Computed values

According to r²SCAN, La₄B₂N₅ (C2/m) has a light transmittance τv of a 10 nm layer of 65 %, a spectral width of the hyperbolic regime of 0.48 eV and an absorptive part ε2 of the interband dielectric function averaged from 800 to 2500 nm of 4.1.

According to r²SCAN, K2(HCO3)F·H2O (P21/m) has a K 3p electron count per atom (filled states) of 6.0, a K 3p-band center vs. VBM (occupied states) of -11.09 eV, a H 1s electron count per atom (filled states) of 0.4, a H 1s-band center vs. VBM (occupied states) of -6.69 eV, a C 2p electron count per atom (filled states) of 1.5 and a C 2p-band center vs. VBM (occupied states) of -5.47 eV.

At the HSE level, BaPbBr₂F₂ (P4mm) shows a calculated VBM–CBM gap of 4.31 eV.

At the r²SCAN+rVV10 level, NpO2Br2 (I4/mmm) shows a mean Bader charge on neptunium atoms of 2.66 e, a mean Bader charge on oxygen atoms of -0.97 e and a mean Bader charge on bromine atoms of -0.36 e.

According to r²SCAN, TaCo (P6₃/mmc) has a Ta 5d electron count per atom (filled states) of 4.1, a centroid of the occupied Ta 5d PDOS (EF = 0) of -2.63 eV, a Co 3d electron count per atom (filled states) of 7.8 and a centroid of the occupied Co 3d PDOS (EF = 0) of -2.14 eV.

At the r²SCAN+rVV10 level, C₃₂H₂₀N₄ (P1̄) shows a dNN(C–H) of 1.08 Å, a dNN(C–N) of 1.16 Å and a smallest carbon–carbon separation d_min of 1.38 Å.

At the r²SCAN level, Ca₂Pt₃ZnAl₄ (P4̄m2) shows a dNN(Pt–Al) of 2.50 Å, a dNN(Zn–Al) of 2.53 Å and a dNN(Ca–Al) of 3.22 Å.

According to r²SCAN, Cu₅Al₂Si (I4/mmm) has a formation energy from the elements of -0.09 eV per atom.

According to r²SCAN+rVV10 shifted to the HSE06 gap, C₂₀H₁₈I₂N₂O₆Pd (P1̄) has a n∞ of 1.86, an optical permittivity ε_opt of 3.45, a 589 nm refractive index of 1.94, a long-wavelength birefringence of 0.469, a refractive-index anisotropy at 589 nm of 0.554 and an Abbe number (νd) of 14.

According to r²SCAN shifted to the HSE06 gap + SOC, Bi₂Te₇Cl₈ (P1̄) has a calculated onset energy in excess of the band gap Eg of 0.00 eV, a direct absorption onset at α = 10 μm⁻¹ of 1.97 eV, a direct absorption coefficient at 589 nm of 18 per μm and an ideal solar cell efficiency for a 0.5 μm thick absorber with direct absorption only of 29.6 %.

At the r²SCAN+rVV10 shifted to the HSE06 gap level, K₂TcBrCl₅ (I4mm) shows a direct absorption onset at α = 1 μm⁻¹ of 3.29 eV, a calculated onset energy in excess of the band gap Eg of 0.21 eV, a direct absorption onset at α = 10 μm⁻¹ of 3.33 eV, a direct absorption coefficient at 589 nm of 0.00 per μm and an ideal solar cell efficiency for a 0.5 μm thick absorber with direct absorption only of 2.2 %.

At the r²SCAN shifted to the HSE06 gap level, HgVAsO6 (P312) shows a n∞ of 2.42, an optical permittivity ε_opt of 5.86, a 589 nm refractive index of 2.61, a long-wavelength birefringence of 0.104, a refractive-index anisotropy at 589 nm of 0.104 and a direct absorption onset at α = 1 μm⁻¹ of 2.76 eV.

According to r²SCAN, BaMg4Pd2 (P42/mnm) has a Re(ε) at 633 nm of -9.2 and an Im(ε) at 633 nm of 13.

According to r²SCAN, FeIr₄Ga₃ (P4/mmm) has an electric field gradient (EFG) Vzz at iron nuclei of -0.59 ×10²¹ V/m² and a η of the EFG at Fe of 0.00.

At the r²SCAN level, Ti₂AlSn (P4/mmm) shows a mean atoms-in-molecules (AIM) basin volume for Ti of 13.2 Å^3, a mean atoms-in-molecules (AIM) basin volume for Al of 16.6 Å^3 and a mean atoms-in-molecules (AIM) basin volume for Sn of 27.1 Å^3.

At the r²SCAN level, CsRbHfO₃ (C2/c) shows an electric field gradient (EFG) Vzz at cesium nuclei of -10.7 ×10²¹ V/m², a η of the EFG at Cs of 0.81, an unsigned quadrupole coupling constant (QCC) of Cs of 0.886 MHz, a highest NQR transition frequency for Cs of 0.177 MHz, an electric field gradient (EFG) Vzz at rubidium nuclei of 5.46 ×10²¹ V/m² and a η of the EFG at Rb of 0.85.

According to r²SCAN+U, NaCdNpBr₆ (P3̄1c) has a local magnetic moment on Np of 3.78 μ_B.

At the r²SCAN level, Sc₂(SeO₄)₃ (P2₁/c) shows an elastic stiffness C46 of -3.5 GPa.

At the r²SCAN level, Y₃Ru₂Rh (P4/mmm) shows a mean Bader charge on yttrium atoms of 1.54 e, a mean Bader charge on ruthenium atoms of -1.55 e and a mean Bader charge on rhodium atoms of -1.50 e.

According to r²SCAN, Mn2Hf3S8 (C2/m) has a formation energy from the elements of -1.55 eV per atom.

At the r²SCAN+rVV10 level, CaLaY₂Bi₄ (P2/m) shows a wavelength of the reflectance dip of 480 nm and a dip reflectance of 31 %.

At the r²SCAN level, TiV₂Co₉ (P4/mmm) shows a DOS at EF of 0.77 per eV per atom.

According to r²SCAN+rVV10, C₈H₂₂Al₂F₂N₂O₈P₂ (P1̄) has an elastic stiffness C11 of 52.3 GPa, an elastic stiffness C12 of 20.1 GPa, an elastic stiffness C13 of 5.5 GPa, an elastic stiffness C22 of 38.7 GPa, an elastic stiffness C23 of 5.3 GPa and an elastic stiffness C33 of 37.2 GPa.

According to r²SCAN, BaCaMg₂Ga₂ (P3̄m1) has a mean Bader charge on barium atoms of 1.20 e, a mean Bader charge on calcium atoms of 1.27 e, a mean Bader charge on magnesium atoms of 1.18 e and a mean Bader charge on gallium atoms of -2.41 e.